Simulation summary

CsK2IrO4 (space group I4/mmm) by DFT (r2SCAN) → average Bader volume of Cs 32.2 Å³, average Bader volume of K 20.1 Å³, average Bader volume of Ir 18.4 Å³, average Bader volume of O 16.9 Å³
Mg3Rh2PdIn3 (space group P-62m) by DFT (r2SCAN) → imaginary part of the dielectric constant due to interband transitions at 3 eV 14, imaginary part of the dielectric constant due to interband transitions at 5 eV 6.7
La2Ir4CuAs3 (space group P-4m2) by DFT (r2SCAN) → ΔH_f -0.80 eV atom⁻¹
Tl3TbBi2Te6 (space group C2/m) by r2SCAN+rVV10 → energy offset between the first and second valence bands 0.75 eV
NdEuCuS3 (space group Pnma) by DFT (r2SCAN) → principal EFG component V_zz at the Eu site -3.66 ×10²¹ V/m², Eu-site field-gradient asymmetry parameter 0.35, Eu NQCC (absolute value) 79.8 MHz, maximum europium nuclear quadrupole resonance (NQR) frequency 23.4 MHz, principal EFG component V_zz at the Cu site 2.14 ×10²¹ V/m², Cu-site field-gradient asymmetry parameter 0.25
K3NaRe2O9 (space group P63/mmc) by DFT (r2SCAN) → K 3p orbital occupancy per atom 6.0, barycentre of the filled part of the K 3p band referenced to the valence band edge E_v -12.12 eV, Re 5d orbital occupancy per atom 3.8, barycentre of the filled part of the Re 5d band referenced to the valence band edge E_v -5.44 eV, O 2p orbital occupancy per atom 4.8, barycentre of the filled part of the O 2p band referenced to the valence band edge E_v -2.87 eV
La3Cu3As4 (space group I-43d) by DFT (r2SCAN) → La 5d orbital occupancy per atom 2.2, La 4f orbital occupancy per atom 0.2, barycentre of the filled part of the La 4f band referenced to the valence band edge E_v -1.82 eV, Cu 3d orbital occupancy per atom 9.7, barycentre of the filled part of the Cu 3d band referenced to the valence band edge E_v -3.27 eV, As 4s orbital occupancy per atom 1.6
BeS (space group P42/mnm) by DFT (r2SCAN) → computed min. direct gap 4.37 eV
NaIr4P12 (space group Im-3) by DFT (r2SCAN) → smallest phosphorus–phosphorus separation d_min 2.26 Å, shortest Ir–P bond length 2.37 Å, shortest Na–P bond length 3.08 Å
Be2(BO3)I (space group R-3c) by DFT (r2SCAN) → hole effective mass in the ab plane 1.4 m_0, hole effective mass along c 6.0 m_0
NpHBr6 (space group C2/m) by r2SCAN+rVV10 → ΔH_f -1.03 eV atom⁻¹
CsIn4Br5 (space group I4/mmm) by DFT (r2SCAN) → r²SCAN energy gap without spin-orbit interaction 1.87 eV
LaY2Te3 (space group P-3m1) by r2SCAN+rVV10 → imaginary part of the dielectric constant due to interband transitions at 0.5 eV 8.5, imaginary part of the dielectric constant due to interband transitions at 0.75 eV 3.4, imaginary part of the dielectric constant due to interband transitions at 1 eV 2.4, imaginary part of the dielectric constant due to interband transitions at 1.25 eV 2.1, imaginary part of the dielectric constant due to interband transitions at 1.5 eV 2.7, imaginary part of the dielectric constant due to interband transitions at 2 eV 2.8
HfMoAs4 (space group Cm) by DFT (r2SCAN) → ΔH_f -0.52 eV atom⁻¹
Sc5Cu4Ga (space group P4/mmm) by DFT (r2SCAN) → computed bandgap 0.00 eV
Sr2Ni4SnSb3 (space group P-4m2) by DFT (r2SCAN) → Sb 5s orbital occupancy per atom 1.7, normalized first moment of the occupied Sb 5s projected density of states about E_F -9.96 eV, Sb 5p orbital occupancy per atom 3.9, normalized first moment of the occupied Sb 5p projected density of states about E_F -3.47 eV